crystal & symmetry & case & theory & cell volume per atom [Å³ per atom] \\
\hline
HgGaCl4 (mercury gallium chloride) & P-1, #2 & uniaxially strained by -2.4% along [100] & DFT-LDA & 23.6 \\
KGaOTe & Pmm2, #25 & - & r2SCAN meta-GGA & 25.7 \\
Pb3Hg2Zn3S8 & P3m1 & - & HSE06 hybrid DFT & 26.5 \\
InSnCrCl6 (indium tin chromium chloride) & P3, #143 & - & rVV10 & 25.3 \\